Simulation summary

1. N3ScZr2 (space group P-3m1): SevenNet-0 (machine-learned potential) bulk elastic modulus 246 GPa
2. CoMgZr (space group Cmcm): EAM (force field) (remark: doubtful: it relaxed to a cell whose proportions differ from the given one's by over 8%) bulk elastic modulus 100 GPa
3. Co3Ni (space group I4/mmm): GGA-PBEsol bulk elastic modulus 240 GPa
4. Ti5MoZn4 (space group P4/mmm): GGA-PBEsol bulk elastic modulus 134 GPa